Calculated properties

## RbInI<sub>2</sub> (C2/c)
PET-OMat-S (machine-learned potential) results
K<sub>0</sub>: 7 GPa

## Ba<sub>4</sub>Sr<sub>2</sub>Se<sub>3</sub>Te<sub>3</sub> (P-1)
PBEsol results
K<sub>0</sub>: 37 GPa